compound; symmetry; system; method; remark; result
trigonal CdZnSeTe; P3m1, no. 156; (0001)-plane biaxial strain: -4.5%; r2SCAN; without LO-TO splitting; highest Γ-point phonon frequency 233 1/cm
Ga2Ge2O7; C2/m; -; EV93; -; CBM effective mass 0.29 m0
orthorhombic GaAl₃N₂As₂; Cmm2, no. 35; -; HSE12; -; N(E) within ~0.4 eV of E_F 0.089 states/eV per atom
trigonal ZrTa₂Rh₉; P-3m1, no. 164; -2% [11-20] uniaxial strain; r2SCAN; -; "N(E) within ~0.4 eV of E_F 0.624 states/eV per atom; energy difference ΔE with respect to the unstrained lattice 7.925 meV per atom; σ (uniaxial, tension positive) -8.838 GPa"